Al1 Fe1 O3 (Pnma) by r2SCAN+U => Fe 3d PDOS per atom integrated over occupied states 5.7, Fe 3d-band center vs. VBM (occupied states) -5.49 eV, Al 3p PDOS per atom integrated over occupied states 0.7, Al 3p-band center vs. VBM (occupied states) -4.27 eV, O 2p PDOS per atom integrated over occupied states 5.2, O 2p-band center vs. VBM (occupied states) -2.76 eV
Mn5Co3 (Cmmm) by r2SCAN meta-GGA => Mn 3d PDOS per atom integrated over occupied states 5.7, occupied Mn 3d band center relative to the Fermi level -2.76 eV, Co 3d PDOS per atom integrated over occupied states 7.9, occupied Co 3d band center relative to the Fermi level -1.98 eV
Pd7 Sb2 Sn1 Te2 (I4/mmm) by r2SCAN meta-GGA => Pd 4d PDOS per atom integrated over occupied states 9.3, occupied Pd 4d band center relative to the Fermi level -3.37 eV, Sn 5s PDOS per atom integrated over occupied states 1.4, occupied Sn 5s band center relative to the Fermi level -7.95 eV, Sn 5p PDOS per atom integrated over occupied states 2.5, occupied Sn 5p band center relative to the Fermi level -4.33 eV
Fe6 Ga1 Ge1 (P6̄m2) by r2SCAN meta-GGA => Fe 3d PDOS per atom integrated over occupied states 6.8, occupied Fe 3d band center relative to the Fermi level -2.64 eV, Ga 4s PDOS per atom integrated over occupied states 1.3, occupied Ga 4s band center relative to the Fermi level -7.65 eV, Ga 4p PDOS per atom integrated over occupied states 2.8, occupied Ga 4p band center relative to the Fermi level -3.84 eV
Mg7 Rh1 (R3̄m) by r2SCAN meta-GGA => Rh 4d PDOS per atom integrated over occupied states 9.0, occupied Rh 4d band center relative to the Fermi level -1.93 eV
Br6 Ge1 Tl1 Y1 (P312) by r2SCAN+rVV10 => Ge 4p PDOS per atom integrated over occupied states 1.6, Br 4p PDOS per atom integrated over occupied states 5.3, Br 4p-band center vs. VBM (occupied states) -2.19 eV
B1 Pt2 (P6₃/mmc) by r2SCAN meta-GGA => Pt 5d PDOS per atom integrated over occupied states 8.9, occupied Pt 5d band center relative to the Fermi level -3.81 eV, B 2p PDOS per atom integrated over occupied states 2.4, occupied B 2p band center relative to the Fermi level -5.45 eV
Cr1 Ga1 O6 Ta1 (P4₂nm) by r2SCAN+U => Ta 5d PDOS per atom integrated over occupied states 2.2, Ta 5d-band center vs. VBM (occupied states) -4.37 eV, O 2p PDOS per atom integrated over occupied states 4.9, O 2p-band center vs. VBM (occupied states) -3.11 eV
Rh3Pb2S2 (R-3m) by r2SCAN meta-GGA => Rh 4d PDOS per atom integrated over occupied states 8.2, occupied Rh 4d band center relative to the Fermi level -2.77 eV, Pb 6s PDOS per atom integrated over occupied states 1.7, occupied Pb 6s band center relative to the Fermi level -8.82 eV, Pb 6p PDOS per atom integrated over occupied states 2.1, occupied Pb 6p band center relative to the Fermi level -3.70 eV
Mg2Fe3As (R-3m) by r2SCAN meta-GGA => Fe 3d PDOS per atom integrated over occupied states 6.9, occupied Fe 3d band center relative to the Fermi level -2.48 eV, As 4s PDOS per atom integrated over occupied states 1.7, occupied As 4s band center relative to the Fermi level -12.50 eV, As 4p PDOS per atom integrated over occupied states 4.1, occupied As 4p band center relative to the Fermi level -5.02 eV
AmCl₃·6H₂O (P2/c) by r2SCAN+rVV10 => H 1s PDOS per atom integrated over occupied states 0.4, H 1s-band center vs. VBM (occupied states) -8.02 eV, Cl 3p PDOS per atom integrated over occupied states 5.5, Cl 3p-band center vs. VBM (occupied states) -2.38 eV
Cu1 La1 Rh1 Zn1 (R3m) by r2SCAN meta-GGA => Cu 3d PDOS per atom integrated over occupied states 9.7, occupied Cu 3d band center relative to the Fermi level -3.22 eV, Zn 3d PDOS per atom integrated over occupied states 10, occupied Zn 3d band center relative to the Fermi level -7.29 eV
Gd1 Ge1 Zn1 (P6₃/mmc) by r2SCAN meta-GGA => Gd 5d PDOS per atom integrated over occupied states 2.4, occupied Gd 5d band center relative to the Fermi level -2.55 eV, Gd 4f PDOS per atom integrated over occupied states 7.0, occupied Gd 4f band center relative to the Fermi level -5.61 eV, Zn 3d PDOS per atom integrated over occupied states 9.9, occupied Zn 3d band center relative to the Fermi level -7.78 eV
Ge1 Ta2 V3 (P6₃/mmc) by r2SCAN meta-GGA => Ta 5d PDOS per atom integrated over occupied states 4.0, occupied Ta 5d band center relative to the Fermi level -1.82 eV, V 3d PDOS per atom integrated over occupied states 4.0, occupied V 3d band center relative to the Fermi level -1.45 eV, Ge 4s PDOS per atom integrated over occupied states 1.3, occupied Ge 4s band center relative to the Fermi level -9.58 eV
Bi1 La3 N1 Se1 (P2₁/m) by r2SCAN+rVV10 => Bi 6p PDOS per atom integrated over occupied states 3.7, occupied Bi 6p band center relative to the Fermi level -2.12 eV, N 2p PDOS per atom integrated over occupied states 3.8, occupied N 2p band center relative to the Fermi level -2.82 eV, Se 4p PDOS per atom integrated over occupied states 4.5, occupied Se 4p band center relative to the Fermi level -4.34 eV
Ag5Zn7 (C2/m) by r2SCAN meta-GGA => Ag 4d PDOS per atom integrated over occupied states 9.9, occupied Ag 4d band center relative to the Fermi level -5.37 eV, Zn 3d PDOS per atom integrated over occupied states 10, occupied Zn 3d band center relative to the Fermi level -7.81 eV